Computed values

orthorhombic tungsten hafnium vanadium sulfide W2HfVS8 in Pmm2, 1 + 1 superlattice
functional: rev-vdW-DF2
calculated band gap: 0.00 eV